Crystal, Space group, Case, Functional, Electron affinity [eV], lab value
InAlAsSb, "R3m, no. 160", "(11-20) face, 4.4 Å film", HSE06, 3.45, -
AgSbBr4, "P2/m, no. 10", "freestanding sheet, 1 layer", PBE0@PBE, 3.98, -
Al3P2As, -, "slab cut parallel to the (100) plane, about 8 Å thick ({110} on the underlying cubic axes), with Sb for the outermost As", optB86b-vdW, 4.43, -
TiO2(B), -, "(001) face, 18.8 Å film", LDA, 4.83, TiO2 (phase not stated): electron affinity = 4.1 eV
GeIBr, -, freestanding sheet, PBEsol, 4.03, -
ordered AlP0.5Sb0.5, "P3m1, no. 156", "(11-20) face, 4.1 Å film", PBEsol, 3.87, -
MoSeTe, Pnma, "sheet, 1 layer", rVV10, 3.93, -
ordered In0.75Ga0.25Te, "I-42m, no. 121", "(100) face, 12.4 Å film", PBEsol, 4.62, -